Calculations on Mn4SnSe8 (space group R-3m) (↑↓↑↓ spin stacking of (10-10) planes) with HSE06 yield a magnetic moment of 0.08 Bohr magnetons per atom.
Calculations on VRuFeIn (space group F-43m) (with the lattice vectors of TaRuFeIn) with LDA yield a magnetic moment of 0.00 Bohr magnetons per atom.
Calculations on CuBi2O6 (space group C2) with PBEsol yield a magnetic moment of 0.10 Bohr magnetons per atom.
Calculations on GaMnIr2 (space group P4/mmm) (parallel spin alignment) with PBEsol yield a magnetic moment of 1.00 Bohr magnetons per atom.
Calculations on NbMoPt6 (space group P4/mmm) (under biaxial strain of -0.5% in the (001) plane) with LDA (VWN) yield a magnetic moment of 0.15 Bohr magnetons per atom.
Calculations on Ti2VS3Se3 (space group Cm) with r2SCAN+D3(BJ) yield a magnetic moment of 0.14 Bohr magnetons per atom.
Calculations on PuRu (space group Pm-3m) (uniaxial strain ε = +2.4% along [110]) with r2SCAN (remark: doubtful) yield a magnetic moment of 2.13 Bohr magnetons per atom.
With HSE06, we obtain for RuCoCuAl (space group P4mm) (remark: doubtful: the run may have ended in a false, metastable or unconverged electronic or spin state) a magnetic moment of 0.64 Bohr magnetons per atom.
Calculations on LaMnIn5 (space group P4/mmm) (under biaxial strain of -0.5% in the (100) plane) with rMS-RPBEl yield a magnetic moment of 0.44 Bohr magnetons per atom.
With r2SCAN, we obtain for NiMn2NbO6 (space group P1) a magnetic moment of 0.10 Bohr magnetons per atom.
With WC, we obtain for CoPd7 (space group Fm-3m) (remark: doubtful: the cell isn't fully relaxed) a magnetic moment of 0.52 Bohr magnetons per atom.
With HSE06, we obtain for HfPdFeGa (space group I-4m2) (+3.6% shear deformation between [001] and [110]) a magnetic moment of 0.00 Bohr magnetons per atom.
With mBEEF, we obtain for KCuPS4 (space group I-4) a magnetic moment of 0.14 Bohr magnetons per atom.
Calculations on CoPt3Ni4 (space group Imm2) (under biaxial strain of +1% in the (100) plane) with HISS (remark: doubtful: the cells may be in different spin or electronic states, so their differences needn't come from the stated change) yield a magnetic moment of 0.81 Bohr magnetons per atom.
With vdW-DF2, we obtain for UO2Br (space group Cmcm) (uniaxial strain ε = +0.8% along [100]) a magnetic moment of 0.25 Bohr magnetons per atom.
Calculations on NiRuF6 (space group P312) (uniaxial strain ε = -3% along [1-100]) with OFR2 yield a magnetic moment of 0.50 Bohr magnetons per atom.
With TM, we obtain for FePdNi2N (space group P4/mmm) a magnetic moment of 0.81 Bohr magnetons per atom.
With LDA+U, we obtain for Cs2NaCrF6 (space group Fm-3m) a magnetic moment of 0.30 Bohr magnetons per atom.
With AM05, we obtain for Mg4MnCd3S4Te4 (space group Cm) (uniaxial strain ε = +1.5% along [010]) a magnetic moment of 0.31 Bohr magnetons per atom.
With r2SCAN, we obtain for HoCsSe2 (space group R-3m) a magnetic moment of 1.00 Bohr magnetons per atom.
Calculations on Cs2CrF4 (space group I4/mmm) with OFR2 (remark: not the ground state) yield a magnetic moment of 0.00 Bohr magnetons per atom.
Calculations on Fe2S3N (space group C2/m) (C2/m chemical order, 0% hetero-pairs) with HSE12s yield a magnetic moment of 0.17 Bohr magnetons per atom.
Calculations on ordered MnCo2Si0.5Ge0.5 (space group P4/mmm) (under biaxial strain of +2% in the (001) plane) with WC yield a magnetic moment of 1.25 Bohr magnetons per atom.
Calculations on TiAlO3 (space group R-3) (under biaxial strain of +0.5% in the (0001) plane) with r2SCAN yield a magnetic moment of 0.20 Bohr magnetons per atom.
With BEEF-vdW, we obtain for Tl2TiFCl4 (space group P4/mmm) a magnetic moment of 0.12 Bohr magnetons per atom.
With WC, we obtain for TaFePt2 (space group I4/mmm) (spins up-up-down) a magnetic moment of 0.18 Bohr magnetons per atom.
With OFR2, we obtain for ZrIrCo4 (space group F-43m) (+1% uniaxial strain along [001]) a magnetic moment of 1.03 Bohr magnetons per atom.
With MVS, we obtain for Co6SiSb (space group P4/mmm) (-2.25% uniaxial strain along [001]) a magnetic moment of 0.97 Bohr magnetons per atom.
With PBEsol, we obtain for Cr6FeCo5 (space group Immm) a magnetic moment of 1.36 Bohr magnetons per atom.
Calculations on TaNb2TiCo8 (space group P3m1) with PBEsol yield a magnetic moment of 0.27 Bohr magnetons per atom.
Calculations on FePd2Ni (space group P2/m) with LDA yield a magnetic moment of 1.07 Bohr magnetons per atom.
Calculations on Sc5Co4Pb (space group P4/mmm) with LDA (VWN) yield a magnetic moment of 0.00 Bohr magnetons per atom.